First-principles data

r²SCAN run on MgSn2F6 (P21/c) finished: electron occupation of the 5s subshell per tin atom = 1.7, VBM-referenced center of mass of the occupied Sn 5s partial DOS = -2.74 eV, electron occupation of the 5p subshell per tin atom = 0.8, VBM-referenced center of mass of the occupied Sn 5p partial DOS = -2.81 eV, electron occupation of the 2p subshell per fluorine atom = 5.7, VBM-referenced center of mass of the occupied F 2p partial DOS = -3.63 eV
r²SCAN run on orthorhombic Na3Cm2(BO3)3 (Amm2) finished: Cm 6d electron count per atom (filled states) = 1.1, centre of the filled Cm 6d band with respect to the valence band maximum = -3.77 eV, Cm 5f electron count per atom (filled states) = 7.1, centre of the filled Cm 5f band with respect to the valence band maximum = -0.96 eV, electron occupation of the 2p subshell per boron atom = 1.1, VBM-referenced center of mass of the occupied B 2p partial DOS = -4.93 eV
r²SCAN+rVV10 run on monoclinic Al(NO3)3·6H2O (C2/c) finished: electron occupation of the 2p subshell per oxygen atom = 4.7, VBM-referenced center of mass of the occupied O 2p partial DOS = -3.64 eV
r²SCAN run on monoclinic AmI3O9 (P21/c) finished: electron occupation of the 2p subshell per oxygen atom = 4.8, VBM-referenced center of mass of the occupied O 2p partial DOS = -3.78 eV
r²SCAN+rVV10 run on orthorhombic Ba5Bi2Rh (Pbam) finished: electron occupation of the 6p subshell per bismuth atom = 4.9, occupied Bi 6p band center relative to the Fermi level = -1.80 eV
r²SCAN run on monoclinic Bi2Pd7Te2 (C2/m) finished: electron occupation of the 4d subshell per palladium atom = 9.4, occupied Pd 4d band center relative to the Fermi level = -2.81 eV, electron occupation of the 6s subshell per bismuth atom = 1.8, occupied Bi 6s band center relative to the Fermi level = -11.10 eV, electron occupation of the 6p subshell per bismuth atom = 3.0, occupied Bi 6p band center relative to the Fermi level = -3.69 eV
r²SCAN run on hexagonal NiPb3Pr5 (P63/mcm) finished: electron occupation of the 5d subshell per praseodymium atom = 2.1, occupied Pr 5d band center relative to the Fermi level = -1.68 eV, electron occupation of the 3d subshell per nickel atom = 8.9, occupied Ni 3d band center relative to the Fermi level = -1.85 eV, electron occupation of the 6s subshell per lead atom = 1.5, occupied Pb 6s band center relative to the Fermi level = -8.46 eV
r²SCAN run on hexagonal Mg14SiZn (P-6m2) finished: electron occupation of the 3d subshell per zinc atom = 10, occupied Zn 3d band center relative to the Fermi level = -7.40 eV, electron occupation of the 3p subshell per silicon atom = 4.0, occupied Si 3p band center relative to the Fermi level = -2.78 eV
r²SCAN+rVV10 run on monoclinic C10H10Br2Cl4N2O2U (C2/m) finished: electron occupation of the 4p subshell per bromine atom = 4.9, VBM-referenced center of mass of the occupied Br 4p partial DOS = -1.53 eV, electron occupation of the 3p subshell per chlorine atom = 5.5, VBM-referenced center of mass of the occupied Cl 3p partial DOS = -0.86 eV
r²SCAN run on trigonal P2SrZn2 (P-3m1) finished: electron occupation of the 3d subshell per zinc atom = 10, VBM-referenced center of mass of the occupied Zn 3d partial DOS = -7.25 eV, electron occupation of the 3p subshell per phosphorus atom = 4.8, VBM-referenced center of mass of the occupied P 3p partial DOS = -2.68 eV
r²SCAN run on B2 CaHg finished: electron occupation of the 5d subshell per mercury atom = 10, occupied Hg 5d band center relative to the Fermi level = -7.56 eV
r²SCAN run on orthorhombic In3NiSr (Pnma) finished: electron occupation of the 3d subshell per nickel atom = 8.9, occupied Ni 3d band center relative to the Fermi level = -1.64 eV, electron occupation of the 5s subshell per indium atom = 1.2, occupied In 5s band center relative to the Fermi level = -5.46 eV, electron occupation of the 5p subshell per indium atom = 2.3, occupied In 5p band center relative to the Fermi level = -2.73 eV
r²SCAN run on Sc3RhGa3 (C2/m) finished: electron occupation of the 3d subshell per scandium atom = 1.7, occupied Sc 3d band center relative to the Fermi level = -1.59 eV, electron occupation of the 4d subshell per rhodium atom = 8.4, occupied Rh 4d band center relative to the Fermi level = -2.64 eV, electron occupation of the 4s subshell per gallium atom = 1.2, occupied Ga 4s band center relative to the Fermi level = -6.57 eV
r²SCAN run on tetragonal Ca2Ge3NiPt4 (P-4m2) finished: electron occupation of the 4p subshell per germanium atom = 3.1, occupied Ge 4p band center relative to the Fermi level = -4.10 eV
r²SCAN+U run on cubic BaNiO6SrW (F-43m) finished: electron occupation of the 5p subshell per barium atom = 5.9, VBM-referenced center of mass of the occupied Ba 5p partial DOS = -10.06 eV, electron occupation of the 3d subshell per nickel atom = 8.2, VBM-referenced center of mass of the occupied Ni 3d partial DOS = -2.32 eV, electron occupation of the 5d subshell per tungsten atom = 3.0, VBM-referenced center of mass of the occupied W 5d partial DOS = -4.08 eV
r²SCAN run on rhombohedral CCr2Ga (R3m) finished: electron occupation of the 3d subshell per chromium atom = 5.1, occupied Cr 3d band center relative to the Fermi level = -2.66 eV, electron occupation of the 4s subshell per gallium atom = 1.1, occupied Ga 4s band center relative to the Fermi level = -6.85 eV, electron occupation of the 4p subshell per gallium atom = 2.2, occupied Ga 4p band center relative to the Fermi level = -3.99 eV
r²SCAN run on monoclinic H2Ta3 (C2/m) finished: electron occupation of the 5d subshell per tantalum atom = 4.1, occupied Ta 5d band center relative to the Fermi level = -2.14 eV, electron occupation of the 1s subshell per hydrogen atom = 1.1, occupied H 1s band center relative to the Fermi level = -7.52 eV
r²SCAN+U run on orthorhombic Co3O8U2 (Pnnm) finished: electron occupation of the 2p subshell per oxygen atom = 4.8, VBM-referenced center of mass of the occupied O 2p partial DOS = -3.26 eV
r²SCAN run on orthorhombic C8Sr (Fddd) finished: electron occupation of the 2p subshell per carbon atom = 3.0, occupied C 2p band center relative to the Fermi level = -7.84 eV
r²SCAN run on Ti2Ni3Al (P4/mmm) finished: electron occupation of the 3d subshell per titanium atom = 2.9, occupied Ti 3d band center relative to the Fermi level = -2.42 eV, electron occupation of the 3d subshell per nickel atom = 8.8, occupied Ni 3d band center relative to the Fermi level = -2.52 eV, electron occupation of the 3p subshell per aluminum atom = 2.6, occupied Al 3p band center relative to the Fermi level = -4.17 eV
r²SCAN run on monoclinic Ga2Pt8Sn (C2/m) finished: electron occupation of the 5d subshell per platinum atom = 9.0, occupied Pt 5d band center relative to the Fermi level = -3.27 eV, electron occupation of the 4s subshell per gallium atom = 1.1, occupied Ga 4s band center relative to the Fermi level = -7.85 eV, electron occupation of the 4p subshell per gallium atom = 2.2, occupied Ga 4p band center relative to the Fermi level = -4.73 eV
r²SCAN run on tetragonal CoFeSi2Y2 (P-4m2) finished: electron occupation of the 3p subshell per silicon atom = 3.1, occupied Si 3p band center relative to the Fermi level = -3.15 eV
r²SCAN run on tetragonal ordered Mg0.25Zn0.75Al3 (P4/mmm) finished: electron occupation of the 3d subshell per zinc atom = 9.9, occupied Zn 3d band center relative to the Fermi level = -7.92 eV, electron occupation of the 3p subshell per aluminum atom = 2.3, occupied Al 3p band center relative to the Fermi level = -4.36 eV
r²SCAN run on cubic BZn23Zr6 (Fm-3m) finished: electron occupation of the 4d subshell per zirconium atom = 3.6, occupied Zr 4d band center relative to the Fermi level = -2.19 eV, electron occupation of the 3d subshell per zinc atom = 10, occupied Zn 3d band center relative to the Fermi level = -7.91 eV, electron occupation of the 2p subshell per boron atom = 2.6, occupied B 2p band center relative to the Fermi level = -2.41 eV